Calculated properties

| crystal | symmetry | system | method | remark | result |
|---|---|---|---|---|---|
| monoclinic hafnia | No. 14 | lanthanum–zirconium complex (La_Hf–Zr_Hf), charge +1, spin 1, about C1 symmetry, nucleus: Hf with 7 O at 2.00 to 2.30 Å, 3.98 Å from the atom with the most spin | r2SCAN on HSE06 geometries | - | site spin magnetisation (Voronoi-cell integration) -0.012 electrons |
| CoSi2 | Fm-3m | added Cd atom, having taken the site of one Co, which it pushed off | DFT-r2SCAN | - | Bader charge on Cd -0.27 e; magnetic moment on the Cd atom 0 μ_B; relaxation volume 19.4 Å^3; minimum Cd-Si distance 2.55 angstrom; minimum Cd-Co distance 2.58 angstrom |
| amorphous In-Ga-Zn oxide (In:Ga:Zn = 3:2:1) | - | Ga atom (bonded to 4 O at 1.82 to 1.87 Å) (the lower in coupling of 2 such), defect-free, quenched sample 6 | DFT-r2SCAN | such values missed their lab check; a learned potential made the glass; the sign means little, as η is near 1 | ⁷¹Ga QCC (C_Q) 10.3 MHz; EFG asymmetry parameter η 0.95 |
| cubic yttria | No. 206 | germanium–hafnium complex (Ge_Y–Hf_Y), charge -1, spin 1/2, on the Y site with 6 O at a mean 2.28 Å and the Y site with 6 O at a mean 2.28 Å, about C1 symmetry, nucleus: Y with 6 O at 2.27 to 2.33 Å, 3.3 Å from the atom with the most spin | DFT-HSE06 | the isotropic part lacks core polarization | ⁸⁹Y hyperfine A-tensor eigenvalue of smallest magnitude 0.24 MHz; intermediate-magnitude principal component of A(⁸⁹Y) -0.30 MHz; ⁸⁹Y principal hyperfine coupling constant (largest in magnitude) -2.43 MHz |
| amorphous In-Ga-Zn-O (In:Ga:Zn = 2:3:1) | - | O atom (of a hydroxyl; neighbours In at 2.23 Å (which has 6 O), In at 2.26 Å (5 O), In at 2.40 Å (6 O); H at 0.984 Å; 0.98 Å from the defect) at interstitial H (charge +1; as a hydroxyl; nearest metals Ga at 2.5 Å, In at 2.6 Å, In at 2.6 Å, In at 2.8 Å and Zn at 3.2 Å) | r2SCAN with half a core hole | such values missed their lab check; a learned potential made the glass; includes a lasting rearrangement of the glass | ΔE_onset (O K-edge XAS, relative to the same atom without the defect) 2.45 eV; change in oxygen K-edge X-ray absorption centroid energy from that of the same atom without the defect 1.07 eV |
| tantalum disilicide | No. 180 | vacancy-assisted iron migration, substitutional on the Ta site, paired with a Ta vacancy, chemical potentials limited by the elemental phases or spontaneous vacancy formation, competing compounds neglected | PBEsol on r2SCAN geometries | the same calculation in r2SCAN missed its lab check; an upper bound; a lower path may be missing; diffusion in real samples may be far faster | Q with thermal equilibrium vacancies (Ta-rich limit) 8.50 eV; Q with thermal equilibrium vacancies (Si-rich limit) 6.76 eV |
| Ge:O (Fd-3m, [O] = 3.4×10²⁰ cm⁻³, 0.781% of Ge sites) | - | periodic array of neutral dopants, at the undoped r2SCAN lattice, site symmetry mm2, no spin-orbit coupling, conduction band edge taken at L | DFT-r2SCAN | not checked against measurements; another form is close in energy, and other methods may prefer it; its carriers are neither clearly free nor bound; the valence band edge is ill-defined | shift on doping of the fourth-lowest level into which the valence band edge splits 0.327 eV; spectral weight of the fourth-lowest level into which the valence band edge splits 15 % |
| amorphous Ga-Zn oxide (Ga:Zn = 1:1) | - | O atom (bonded to 1 Ga and 2 Zn at 1.83 to 1.91 Å), defect-free, quenched sample 3 | HSE06 on r2SCAN geometries | such values missed their lab check; a learned potential made the glass | electric quadrupole coupling constant C_Q of the O-17 nucleus 6.25 MHz |
| adsorbed SiI3OCH3 on the silicon-terminated (210) surface of HfSi (indexed with b < c < a) | - | - | detailed balance with unit sticking on r2SCAN+rVV10//rev-vdW-DF2 | the same calculation in rev-vdW-DF2 missed its lab check on binding energies; an adsorbate has partly split; some starts fell apart, so it may be short-lived | log10 of the desorption rate constant in s⁻¹ at 200 °C -9.8; log10 of the desorption rate constant in s⁻¹ at 300 °C -5.2; log10 of the desorption rate constant in s⁻¹ at 400 °C -2.0 |
| reaction Mo(PhMe)2* + O* → Mo(cyclo[C(CH2)CHCHCHCHCH])(PhMe)* + OH* on Mo(110) precovered with 9.1 O per nm² | - | 1.75 nm² of surface per periodic cell | harmonic transition-state theory on optB88-vdW//rev-vdW-DF2 | the same calculation in rev-vdW-DF2 missed its lab check on clean surfaces' barriers; includes a transfer of charge that depends on the cell, and is probably overstated; the barrier may be too high, as the path starts above the reactants' lowest state; may be too fast, as any rise to the separated fragments isn't counted | log₁₀(k1/s⁻¹), forward step, per site with θ = 1 for each adsorbed reactant, T = 200 °C -8.2; log₁₀(k1/s⁻¹), forward step, per site with θ = 1 for each adsorbed reactant, T = 300 °C -4.7; log₁₀(k1/s⁻¹), forward step, per site with θ = 1 for each adsorbed reactant, T = 400 °C -2.3 |
| titanium disilicide | No. 70 | random distribution of Sn on the Si sublattice, c = 6.2/100 per lattice site, or 9% relative to Si sites only | DFT-PBEsol | - | density ρ 4.63 g/cm3; relative volume difference from the pristine crystal with the same number of sites (uncertain by 0.5 percentage points or more) 4.7 % |
| hydrogen-terminated diamond(111), one H atom per top C | - | etch step (*C)2CH2 + H(g) → (*C)CH3 + *C• (H• breaking the C-C back bond; once the site has reacted with 1 H2), simulation cell with a 0.88 nm² cross-section parallel to the surface | ωB97M-V//r2SCAN+rVV10 with a CCSD(T) cluster correction | not checked against measurements; its electronic state is in doubt | reaction energy ΔEr from the isolated reactants to the product -1.15 eV |
| amorphous In-Zn oxide (In:Zn = 2:1) | - | In atom (bonded to 5 O at 2.04 to 2.25 Å), defect-free, quenched sample 8 | DFT-r2SCAN | such values missed their lab check, which had only other elements; a learned potential made the glass | ¹¹⁵In NQCC (C_Q) 217 MHz; EFG asymmetry parameter η 0.36 |
| 4H-SiC | P63mc | C on Si's site next to vanadium (V, which isn't a vacancy) on Si's site, 4H polytype, charge +1, Cs symmetry, local vibrational mode: the 3rd highest of 6 found about its light atoms, in a phonon gap | DFT-r2SCAN | the defect has a further local mode, which wasn't calculated | mode kinetic energy fraction on the smaller contributor of 2 nearby C atoms 0.03 |
| Ga-site-doped GaP (F-43m) with 7.7×10²⁰ Mg atoms per cm³ (3.12% of that sublattice) | - | regularly spaced neutral dopants, constrained to the pristine r2SCAN cell, no SO coupling | DFT-r2SCAN | the same calculation in HSE06 missed its lab check | hole conductivity effective mass 0.482 m_e; unscreened plasma energy ħω_p 1.49 eV |
| Cl substituting for Sc at the coincidence interface of Al3Sc(111) with N-terminated wurtzite AlN(000-1) | - | 1 solute per 1.16 nm², 4:13 surface unit cell match, twist angle 13.9°, AlN strain 3.2% and 3.2% | DFT-PBEsol | not checked against measurements; an idealized interface, with no sites tried inside the AlN; the solute relaxes over 1 Å off that site | segregation energy at the most stable site, relative to a substitutional site in bulk Al3Sc (negative = favorable segregation) -2.39 eV |